First-principles data

When Si–O bond cleavage in Si(OSiH$_{3}$)(OH)$_{2}$-OSiH$_{3}$ (a cluster model of SiO$_{2}$) by F⁻ in aqueous solution (with 1 more explicit water and 1 M etchant, adduct-forming associative path) is calculated with r2SCAN-D4/SMD//B3LYP-D4 (remark: this method missed its lab check; the change with temperature is unreliable; with so few waters the barrier may be far off), the log₁₀(k$_{TST}$/s⁻¹) per bond (80 °C, [etchant] = 1 M) is 5.8. We ran LC-ωPBE-D3(BJ)/SMD//B3LYP-D4 on the aqueous cleavage of the Si-O bond of Si(OH)3-OPO(OH)2 (a cluster model of phosphosilicate glass) by F⁻ with NH4⁺ (3 further explicit waters, etchant at 1 mol/L, its parts already together, associative path) (remark: this method missed its lab check; the change with temperature is unreliable) and found that its log10 of the reaction rate per bond in 1/s from the Eyring equation at 80 °C with the preassociated etchant complex at 1 M is 7.4. When the wet-etch step in which aqueous F⁻ together with NH$_{4}$⁺ breaks the Si-N bond of Si(CH$_{3}$)(NH$_{2}$)$_{2}$-NHSiH$_{3}$ (cluster model for SiCN) (associative route in 1 M pre-associated etchant with 3 extra explicit solvent waters) is calculated with r2SCAN-D4/SMD//B3LYP-D4 (remark: this method missed its lab check; the change with temperature is unreliable; probably overstates the barrier, as another protonated group would leave first; ωB97M-V's Si-N barriers are far below those from measured etch rates), the log10 of the reaction rate per bond in 1/s from the Eyring equation at 80 °C with the preassociated etchant complex at 1 M is 4.4. When the aqueous cleavage of the Si-H bond of Si(CH3)3-H (a cluster model of hydrogen-rich SiC or SiCO) by HF (reactants plus 3 explicit H2O, etchant conc. 1 M, direct non-adduct route) is calculated with DLPNO-CCSD(T)/CBS//B3LYP-D4 plus ωB97M-V/SMD solvation (remark: this method missed its lab check; the change with temperature is unreliable), the log₁₀(k$_{TST}$/s⁻¹) per bond (80 °C, [etchant] = 1 M) is -9.6. We ran ωB97M-V/C-PCM//B3LYP-D4 on the aqueous wet-etch step in which HF breaks the Si-Cl bond of Si(SiH$_{3}$)$_{3}$-Cl (a cluster model for silicon previously etched with a halogen) (no extra explicit waters, [etchant] = 1 mol/L, direct path with no adduct formed) (remark: this method missed its lab check; the change with temperature is unreliable) and found that its log₁₀(k$_{TST}$/s⁻¹) per bond (80 °C, [etchant] = 1 M) is -10.5. When Si–O bond cleavage in Si(OH)$_{2}$F-OSi(OH)$_{3}$ (a cluster model of SiO$_{2}$) by H$_{3}$PO$_{4}$ in aqueous solution (no further explicit waters, etchant at 1 mol/L, associative path) is calculated with PBE0-D3(BJ)/SMD//B3LYP-D4 (remark: this method missed its lab check; the change with temperature is unreliable), the log₁₀(k$_{TST}$/s⁻¹) per bond (80 °C, [etchant] = 1 M) is 2.9 and the log₁₀(k$_{TST}$/s⁻¹) per bond (160 °C, [etchant] = 1 M) is 2.8. When the aqueous-phase scission of the Si-O linkage by F⁻ in the Si(CH$_{3}$)(OH)$_{2}$-OSiH$_{3}$ cluster representing a low-κ organosilicate dielectric (4 extra explicit H2O, [etchant] = 1 M, associative pathway) is calculated with LC-ωPBE-D3(BJ)/SMD//B3LYP-D4 (remark: this method missed its lab check; the change with temperature is unreliable), the log₁₀(k$_{TST}$/s⁻¹) per bond (80 °C, [etchant] = 1 M) is 0.7. We ran ωB97M-V/C-PCM//B3LYP-D4 on Y–O bond cleavage in YF$_{2}$(H$_{2}$O)-OY(OH)$_{2}$(H$_{2}$O) (a cluster model of Y$_{2}$O$_{3}$) by H$_{3}$PO$_{4}$ in aqueous solution (with 3 extra explicit water molecules and 1 M etchant, route where the new group first attaches to the metal) (remark: this method missed its lab check; the change with temperature is unreliable; rough, as its top isn't a saddle; the metal has fewer neighbors than in many solids, so may react far more easily than its film; the metal may hold too few waters; ωB97M-V's barriers on metals are below measured ones; forms with a further bridge, which can be much lower, were left out) and found that its log₁₀(k$_{TST}$/s⁻¹) per bond (80 °C, [etchant] = 1 M) is 3.0 and its log₁₀(k$_{TST}$/s⁻¹) per bond (160 °C, [etchant] = 1 M) is 4.4. When the aqueous cleavage of the Si-N bond of Si(NHSiH3)F2-NHSiH3 (a cluster model of silicon nitride) by water (helped by NH3) (3 further explicit waters, etchant at 1 mol/L, associative path) is calculated with ωB97M-V/C-PCM//B3LYP-D4 (remark: this method missed its lab check; the change with temperature is unreliable; ωB97M-V's Si-N barriers are far below those from measured etch rates), the log₁₀(k$_{TST}$/s⁻¹) per bond (80 °C, [etchant] = 1 M) is 5.0. We ran r2SCAN-D4/SMD//B3LYP-D4 on the aqueous cleavage of the Ti-N bond of Ti(NH2)3-NHTi(NH2)3 (a cluster model of a nitrogen-rich nitride of Ti) by HO2⁻ (keeping its O-O bond) (with 3 extra explicit water molecules and 1 M etchant, route where the new group first attaches to the metal) (remark: this method missed its lab check; the change with temperature is unreliable; the metal has fewer neighbors than in many solids, so may react far more easily than its film; the metal may hold too few waters; ωB97M-V's barriers on metals are below measured ones; forms with a further bridge, which can be much lower, were left out) and found that its log₁₀(k$_{TST}$/s⁻¹) per bond (80 °C, [etchant] = 1 M) is 7.1. When HF$_{2}$⁻-mediated Sn–O bond scission in the SnO model cluster Sn(OH)-OSnOH in water (with 3 extra explicit water molecules and 1 M etchant, route where the new group first attaches to the metal) is calculated with PBE0-D3(BJ)/SMD//B3LYP-D4 (remark: this method missed its lab check; the change with temperature is unreliable; rough, as its top isn't a saddle; the metal has fewer neighbors than in many solids, so may react far more easily than its film; the metal may hold too few waters; ωB97M-V's barriers on metals are below measured ones; forms with a further bridge, which can be much lower, were left out), the log₁₀(k$_{TST}$/s⁻¹) per bond (80 °C, [etchant] = 1 M) is 9.6. When water-induced Mo–N bond breaking at an oxidized molybdenum nitride surface under aqueous conditions (cluster model: MoO$_{2}$(OH)-NHMoO$_{2}$OH) (hydrolysis in pure water, 3 additional explicit water molecules) is calculated with LC-ωPBE-D3(BJ)/SMD//B3LYP-D4 (remark: this method missed its lab check; the change with temperature is unreliable; the metal has fewer neighbors than in many solids, so may react far more easily than its film; the metal may hold too few waters; ωB97M-V's barriers on metals are below measured ones; forms with a further bridge, which can be much lower, were left out), the log10 of the per-bond transition state theory rate in s⁻¹ at 80 °C in pure H2O is 9.3 and the log10 of the per-bond transition state theory rate in s⁻¹ at 160 °C in pure H2O is 10.0. We ran r2SCAN-D4/SMD//B3LYP-D4 on the aqueous cleavage of the Si-O bond of Si-OH at a corner of the cage Si4O6, whose other corners bear H (a cluster model of SiO2) by water (associative mechanism, in pure water, 3 extra water molecules treated explicitly) (remark: this method missed its lab check; the change with temperature is unreliable) and found that its log10 of the per-bond transition state theory rate in s⁻¹ at 80 °C in pure H2O is 6.0 and its log10 of the per-bond transition state theory rate in s⁻¹ at 160 °C in pure H2O is 5.6. We ran LC-ωPBE-D3(BJ)/SMD//B3LYP-D4 on the aqueous cleavage of the Si-C bond of SiF3-CH2SiH3 (a cluster model of SiC or SiCO) by water (helped by NH3) (3 further explicit waters, etchant at 1 mol/L, associative path) (remark: this method missed its lab check; the change with temperature is unreliable) and found that its log₁₀(k$_{TST}$/s⁻¹) per bond (80 °C, [etchant] = 1 M) is -7.2. When the aqueous cleavage of the Si-O bond of Si(OH)2-O in the ring Si(OH)2O(SiH2O) (a cluster model of strained SiO2) by two HF (associative route in 1 M pre-associated etchant with 3 extra explicit solvent waters) is calculated with PBE0-D3(BJ)/SMD//B3LYP-D4 (remark: this method missed its lab check; the change with temperature is unreliable), the log10 of the reaction rate per bond in 1/s from the Eyring equation at 80 °C with the preassociated etchant complex at 1 M is 6.1. When the aqueous cleavage of the Ga-O bond of Ga(OH)2(H2O)-OGa(OH)2(H2O) (a cluster model of Ga2O3) by H3PO4 (3 further explicit waters, etchant at 1 mol/L, a path on which the metal first binds the new group) is calculated with PBE0-D3(BJ)/SMD//B3LYP-D4 (remark: this method missed its lab check; the metal has fewer neighbors than in many solids, so may react far more easily than its film; the metal may hold too few waters; ωB97M-V's barriers on metals are below measured ones; forms with a further bridge, which can be much lower, were left out), the log₁₀(k$_{TST}$/s⁻¹) per bond (25 °C, [etchant] = 1 M) is 8.3. We ran LC-ωPBE-D3(BJ)/SMD//B3LYP-D4 on the aqueous oxidation of the Si-Si bond of SiH2F-SiH3 (a cluster model of silicon) by H2O2 with HCl (3 further explicit waters, etchant at 1 mol/L, its parts already together, one-step oxidation) (remark: this method missed its lab check; the change with temperature is unreliable) and found that its log10 of the reaction rate per bond in 1/s from the Eyring equation at 80 °C with the preassociated etchant complex at 1 M is -4.9. We ran LC-ωPBE-D3(BJ)/SMD//B3LYP-D4 on the aqueous oxidation of the Si-Si bond of Si(OH)-Si at a corner of a ten-atom cage cut from silicon and capped with H, as on a (111) face (a cluster model of silicon) by H2O2 with F⁻ (+3 explicit H2O, [preassociated etchant] = 1 M, stepwise oxidation) (remark: this method missed its lab check; the change with temperature is unreliable) and found that its log10 of the reaction rate per bond in 1/s from the Eyring equation at 80 °C with the preassociated etchant complex at 1 M is -3.1. When Y–O bond cleavage in Y(OH)F(H$_{2}$O)-OY(OH)$_{2}$(H$_{2}$O) (a cluster model of Y$_{2}$O$_{3}$) by HCl in aqueous solution (1 M pre-complexed etchant, +3 explicit H2O, new metal-ligand bond forms first) is calculated with PBE0-D3(BJ)/SMD//B3LYP-D4 (remark: this method missed its lab check; the change with temperature is unreliable; the metal has fewer neighbors than in many solids, so may react far more easily than its film; the metal may hold too few waters; ωB97M-V's barriers on metals are below measured ones; forms with a further bridge, which can be much lower, were left out), the log10 of the reaction rate per bond in 1/s from the Eyring equation at 80 °C with the preassociated etchant complex at 1 M is 5.8. We ran PBE0-D3(BJ)/SMD//B3LYP-D4 on the aqueous cleavage of the Ti-O bond of Ti(OH)3-OTi(OH)3 (a cluster model of TiO2) by F⁻ (6 further explicit waters, etchant at 1 mol/L, a path on which the metal first binds the new group) (remark: this method missed its lab check; the change with temperature is unreliable; the metal has fewer neighbors than in many solids, so may react far more easily than its film; the metal may hold too few waters; ωB97M-V's barriers on metals are below measured ones; forms with a further bridge, which can be much lower, were left out) and found that its log₁₀(k$_{TST}$/s⁻¹) per bond (80 °C, [etchant] = 1 M) is 5.2. We ran LC-ωPBE-D3(BJ)/SMD//B3LYP-D4 on the aqueous cleavage of the Si-H bond of Si(OH)3-H by water (helped by H3PO4) (3 further explicit waters, etchant at 1 mol/L, associative path) (remark: this method missed its lab check; the change with temperature is unreliable) and found that its log₁₀(k$_{TST}$/s⁻¹) per bond (80 °C, [etchant] = 1 M) is -3.6 and its log₁₀(k$_{TST}$/s⁻¹) per bond (160 °C, [etchant] = 1 M) is -2.4. When the breaking of the germanium–germanium bond in GeH$_{2}$(OH)-GeH$_{3}$ (a molecular model of germanium) by the OH⁻ anion with the N(CH$_{3}$)$_{4}$⁺ cation in water (associative route in 1 M pre-associated etchant with 3 extra explicit solvent waters) is calculated with ωB97M-V/C-PCM//B3LYP-D4 (remark: this method missed its lab check; the change with temperature is unreliable; ωB97M-V's barriers for Ge and SiGe are far above those from measured etch rates), the log10 of the reaction rate per bond in 1/s from the Eyring equation at 80 °C with the preassociated etchant complex at 1 M is 3.6. We ran LC-ωPBE-D3(BJ)/SMD//B3LYP-D4 on NH$_{3}$-promoted Si–O hydrolysis in water of Si(CH$_{3}$)$_{2}$(OH)-OSi(OH)$_{3}$ (a cluster model of low-k organosilicate glass) (3 extra explicit H2O, [etchant] = 1 M, associative pathway) (remark: this method missed its lab check; the change with temperature is unreliable) and found that its log₁₀(k$_{TST}$/s⁻¹) per bond (80 °C, [etchant] = 1 M) is -2.5. When the aqueous cleavage of the Al-N bond of AlF2(H2O)-NHAl(OH)2(H2O) (a cluster model of AlN) by OH⁻ (3 further explicit waters, etchant at 1 mol/L, hydrolysis) is calculated with ωB97M-V/C-PCM//B3LYP-D4 (remark: this method missed its lab check; the change with temperature is unreliable; the metal has fewer neighbors than in many solids, so may react far more easily than its film; the metal may hold too few waters; ωB97M-V's barriers on metals are below measured ones; forms with a further bridge, which can be much lower, were left out), the log₁₀(k$_{TST}$/s⁻¹) per bond (80 °C, [etchant] = 1 M) is 9.0.